hydroxylated m-HfO₂(1̄11) with 2.3 terminal OH, 2.3 bridging OH and 2.3 H₂O per nm², O atom (bonded to O and 2 Hf of the surface) of adsorbed atomic O, areal coverage of 0.76 per square nanometer
functional: PBEsol ΔSCF on r2SCAN+rVV10 geometries
remark: its lab check passed, but had no case like this; less sure, as electrons probably drifted into a level that the hole pulls down
binding energy Eb of the oxygen 1s level with respect to the vacuum level of the surface without adsorbates (calibrated to one measured line): 537.10 eV
O 1s core-level shift with respect to the substrate line: 2.21 eV

α-cristobalite SiO2(101) with 4.9 single silanols per nm², surface O atom (bonded to H and Si, and to Ru of the adsorbate; level with the adsorbate-free surface's top heavy atom) beside the adsorbed product of the step O-Ru(C5H5)* + O3 → O-Ru(C5H5O3)* (earlier: RuCp2 binds at O-H and loses Cp as CpH), coverage 0.61 per nm²
functional: r2SCAN ΔSCF on r2SCAN+rVV10 geometries
remark: its lab check passed, but had no case like this; the product may have lower forms
binding energy Eb of the oxygen 1s level with respect to the vacuum level of the surface without adsorbates (calibrated to one measured line): 539.11 eV
O 1s core-level shift with respect to the substrate line: 1.14 eV
O 1s core-level shift excluding final-state screening, relative to the same line of the substrate: 1.07 eV
O 1s XPS shift due to final-state effects, measured from the substrate's own peak: 0.07 eV